## Hf4Nb4NiPd3 (I4mm)
WC results
remark: doubtful: it includes the strain energy of another functional's geometry
mixing energy relative to HfNbPd and HfNbNi in the P4/nmm structure: 9.239 meV/atom

## Hf4Nb4Ni3Pd (I4mm)
HISS results
remark: doubtful: it includes the strain energy of another functional's geometry
mixing energy relative to HfNbPd and HfNbNi in the P4/nmm structure: 10.49 meV/atom